Simulation summary

r2SCAN+rVV10//rev-vdW-DF2 gives the surface reaction of acac ligands with adsorbed H₂O to adsorbed Hacac and OH on Ru(10-11) (Hacac: acetylacetone (enol), acac: acetylacetonate) (remark: the same calculation in rev-vdW-DF2 missed its lab check; the saddle is mainly another motion than the bond's breaking) an activation energy relative to the separately adsorbed reactants of 0.63 eV. optB88-vdW//rev-vdW-DF2 predicts that the reaction (CH3)3CNH* + O* → (CH3)3CN* + OH* on Mo(110) (remark: the same calculation in rev-vdW-DF2 missed its lab check) has an activation energy relative to the separately adsorbed reactants of 0.97 eV. r2SCAN+rVV10//rev-vdW-DF2 predicts that the reaction IrCl(CO)₃* + AlCl₂* → Ir(CO)₃* + AlCl₃* on the Al/Ir-terminated IrAl(110) surface (remark: the same calculation in rev-vdW-DF2 missed its lab check; only an estimate, as no saddle converged) has an activation energy relative to the separately adsorbed reactants of 0.10 eV. RPBE//rev-vdW-DF2 predicts that the reaction between surface-bound TaNBr₃ and one hydrogen adatom to give TaNBr₂ and HBr, both adsorbed, on the N-terminated (10-11) face of epsilon-phase TaN (remark: only an estimate, as no saddle converged) has an activation energy relative to the separately adsorbed reactants of 2.24 eV. r2SCAN+rVV10//rev-vdW-DF2 gives the surface reaction CH₃CH(ads) + O(ads) → CH₃C(ads) + OH(ads) on Cu(111) (remark: the same calculation in rev-vdW-DF2 missed its lab check) an activation energy relative to the separately adsorbed reactants of 1.01 eV. r2SCAN+rVV10//rev-vdW-DF2 gives the surface reaction Ir(CH₂CHCH₂)₂(ads) + O(ads) → Ir(CH₂CHCH₂)(CH₂CHCH)(ads) + OH(ads) on Ir(211) (remark: the same calculation in rev-vdW-DF2 missed its lab check) an activation energy relative to the separately adsorbed reactants of 1.56 eV. r2SCAN+rVV10//rev-vdW-DF2 gives the reaction Rh(Me-amd)(CO)2* + H* → Rh(CO)2* + HMe-amd* on Rh(111) (HMe-amd: N,N'-dimethylacetamidine, Me-amd: N,N'-dimethylacetamidinate) (remark: the same calculation in rev-vdW-DF2 missed its lab check; DFT didn't follow the whole path; the slab's lower magnetic state isn't used) an activation energy relative to the separately adsorbed reactants of 0.99 eV. optB88-vdW//rev-vdW-DF2 gives the surface reaction CH₂CH(ads) + O(ads) → C₂H₂(ads) + OH(ads) on Pt(111) (remark: the same calculation in rev-vdW-DF2 missed its lab check) an activation energy relative to the separately adsorbed reactants of 1.25 eV. RPBE//rev-vdW-DF2 gives NH(ads) + O(ads) → OH(ads) + N(ads) on Si-terminated tetragonal WSi₂(112) (remark: the surface itself rearranges) an activation energy relative to the separately adsorbed reactants of 0.57 eV. r2SCAN+rVV10//rev-vdW-DF2 predicts that the surface reaction CH₂CCH(ads) + O(ads) → CHCCH(ads) + OH(ads) on W(110) (remark: the same calculation in rev-vdW-DF2 missed its lab check) has an activation energy relative to the separately adsorbed reactants of 1.94 eV. RPBE//rev-vdW-DF2 predicts that the reaction Al(CH3)3* + ScI3* → Al(CH3)3I* + ScI2* on Al/Sc-terminated Al3Sc(111) (remark: the saddle is only one stage's, and another may be higher; DFT didn't follow the whole path; the top lies below the separated reactants or products) has an activation energy relative to the separately adsorbed reactants of 0.64 eV. rev-vdW-DF2 predicts that the reaction Al(C₂H₅)₃Cl* + TiCl₃* → Al(C₂H₅)₂Cl* + Ti(C₂H₅)Cl₃* on the Al-terminated Al₃Ti(110) surface (remark: this method missed its lab check) has an activation energy relative to the separately adsorbed reactants of 0.30 eV. r2SCAN+rVV10//rev-vdW-DF2 predicts that the reaction Co(Me-amd)2* + H* → Co(Me-amd)* + HMe-amd* on Si-terminated CoSi2(111) (HMe-amd: N,N'-dimethylacetamidine, Me-amd: N,N'-dimethylacetamidinate) (remark: the same calculation in rev-vdW-DF2 missed its lab check) has an activation energy relative to the separately adsorbed reactants of 0.87 eV. RPBE//rev-vdW-DF2 predicts that the reaction Ru(CH3)F4* + H* → RuF4* + CH4* on Al-terminated RuAl(100) (remark: the saddle is only one stage's, and another may be higher; a much lower path may exist; DFT didn't follow the whole path) has an activation energy relative to the separately adsorbed reactants of 1.46 eV. RPBE//rev-vdW-DF2 predicts that the reaction H2* + F* → HF* + H* on Al-terminated γ-TiAl(110) (remark: only an estimate, as no saddle converged) has an activation energy relative to the separately adsorbed reactants of 1.22 eV. r2SCAN+rVV10//rev-vdW-DF2 predicts that the reaction Hf(N(CH3)2)2N* + H* → Hf(N(CH3)2)N* + HN(CH3)2* on Hf/N-terminated HfN(100) (remark: the same calculation in rev-vdW-DF2 missed its lab check; the program warned about an electronic state; the saddle is only one stage's, and another may be higher; a much lower path may exist; DFT didn't follow the whole path) has an activation energy relative to the separately adsorbed reactants of 2.74 eV.